First-principles data

crystal	functional	remark	result
cubic GaP(110) grown on cubic Ge(110), lattice match 3	r²SCAN+rVV10	-	separation work 1.68 J/m²; shortest interatomic distance across the interface 2.39 Å; dipole at the interface 0.19 eV
crystalline CrW on amorphous Al2O3 with 7 O/nm² between them	r²SCAN with HSE06 band edges	a learned potential made the glass; doubtful	Schottky barrier height for holes 3.455 eV
I41/amd Sn(100) on Pnma LaBO3(011)	r²SCAN+rVV10	-	shortest interatomic distance across the interface 2.27 Å; interfacial dipole energy 1.23 eV
tetragonal AlGaAs2(112) [zincblende (110)] grown on M'-type GdTaO4(001)	r²SCAN+rVV10	-	separation work 0.87 J/m²; shortest interatomic distance across the interface 1.79 Å; interfacial dipole energy 0.74 eV
junction between InAlP (50% In) and InGaP (43.75% In), (001) orientation, at the in-plane lattice constant of GaAs	HSE06 + spin-orbit coupling	-	conduction band lineup (In0.4375Ga0.5625P measured from In0.5Al0.5P) 0.035 eV; valence band lineup (In0.5Al0.5P measured from In0.4375Ga0.5625P) -0.279 eV; theoretical energy gap of In0.5Al0.5P 2.199 eV; theoretical energy gap of In0.4375Ga0.5625P 1.955 eV
V3Pt/BAs(001) Schottky contact	r2SCAN meta-GGA	-	interfacial energy γ 1.35 J/m²
Fm-3m ThP(100) on I-42d ZnGeAs2(100)	r²SCAN+rVV10	-	shortest interatomic distance across the interface 2.37 Å; interfacial dipole energy -1.02 eV
orthorhombic Ag3PSe4(110) grown on monoclinic HfO2(10-1)	r²SCAN+rVV10	-	separation work 0.59 J/m²; shortest interatomic distance across the interface 2.26 Å; interfacial dipole energy 0.24 eV